Computed values

With r²SCAN, we obtain for TaNb3Ir8 (P1) a theoretical density of 17.97 g/cm3, an average nearest-neighbour interatomic distance of 2.717 angstrom, an a of 4.815 angstrom, a lattice constant b of 6.344 angstrom, a unit-cell edge length c of 6.797 angstrom and a mean interatomic distance between tantalum and its 12 nearest neighbouring atoms of 2.810 angstrom. Calculations on In13ReSe14 (R3) with GGA-PBEsol yield a calculated energy gap between occupied and unoccupied states of 0.146 eV. Calculations on a (001)-cut slab of Co₃Fe₄ (film thickness ~10 Å, {100}-oriented with respect to the parent cubic axes, Mn in place of the outermost Fe) with GGA-PBEsol yield an average nearest-neighbour interatomic distance of 2.434 angstrom, an out-of-plane distance between the outermost atoms of 8.551 angstrom and a substituent–host NN distance in the slab of 2.466 angstrom. With GGA-PBEsol, we obtain for a neutral Sc-on-Ga antisite in ScPdGa (P-6m2) (36-atom cell, from the pure elements) (remark: doubtful) a ΔEf of 1.2 eV.